Q: What does PBE give for Fe11MoTb in No. 44 (remark: 4f levels left out)?
A: The calculated E_CBM − E_VBM over the mesh k-points only (may exceed the true Eg, taken as 0 if below 0.1 eV) is 0.00 eV.

Q: What does PBE+U give for EuFe6Ge4Si2 in Cmcm?
A: The calculated E_CBM − E_VBM over the mesh k-points only (may exceed the true Eg, taken as 0 if below 0.1 eV) is 0.00 eV.

Task: estimate the PBE result for Ba3Ge12Ni4Si4 in No. 139.
Answer: calculated E_CBM − E_VBM over the mesh k-points only (may exceed the true Eg, taken as 0 if below 0.1 eV) 0.00 eV

Task: estimate the PBE+U result for Al2Fe15Gd2 in No. 166.
Answer: calculated E_CBM − E_VBM over the mesh k-points only (may exceed the true Eg, taken as 0 if below 0.1 eV) 0.00 eV

Q: What does PBE+U give for AsAuCoO4 in No. 14?
A: The calculated E_CBM − E_VBM over the mesh k-points only (may exceed the true Eg, taken as 0 if below 0.1 eV) is 1.20 eV.

Q: What does r2SCAN give for AgFeLi4O4 in No. 41?
A: The calculated E_CBM − E_VBM over the mesh k-points only (may exceed the true Eg, taken as 0 if below 0.1 eV) is 1.96 eV.

Q: What does PBE+U give for Mg2CdV2O8 in P21/c?
A: The calculated E_CBM − E_VBM over the mesh k-points only (may exceed the true Eg, taken as 0 if below 0.1 eV) is 3.41 eV.

Q: What does PBE give for CaCo9Zn2 in R-3m?
A: The calculated E_CBM − E_VBM over the mesh k-points only (may exceed the true Eg, taken as 0 if below 0.1 eV) is 0.00 eV.